Calculated properties

tetragonal Zn₅RuSc (P4/mmm)
functional: r2SCAN+D3(BJ)-ATM
D(E) averaged from about 0.2 eV below to about 0.2 eV above E_F: 0.552 states/eV per atom

hexagonal SnHf₄C₃ (P6₃/mmc)
functional: HSE06
calculated band gap E_g: 0.0 eV